DFT results

Task: estimate the DD-RSH-CAM result for interstitial C in HfO2 (Pca21) (remark: a lower state may be missing; a charge may not be stable; this method missed its lab check).
Answer: transition level ε(+/2+) measured from the VBM 4.04 eV, transition level ε(+/2+) measured down from the CBM 3.06 eV, transition level ε(0/+) measured from the VBM 4.13 eV, transition level ε(0/+) measured down from the CBM 2.98 eV, transition level ε(-/0) measured from the VBM 4.44 eV and transition level ε(-/0) measured down from the CBM 2.66 eV

Q: What does DD-RSH-CAM give for Cd_C in 3C-carborundum?
A: The transition level ε(3+/4+) measured from the VBM is 0.74 eV and the transition level ε(3+/4+) measured down from the CBM is 1.71 eV.

Q: What does DD-r2SCAN give for C_Si in beta-trisilicon tetranitride (#176) (minimum-energy configuration at every charge state) (remark: not checked against measurements)?
A: The transition level ε(2-/0) measured from the VBM is 4.88 eV, the pressure coefficient of ε(0/-2) − EV is 29 meV/GPa and the pressure derivative of the (0/-2) level depth below the conduction-band minimum is -15 meV/GPa.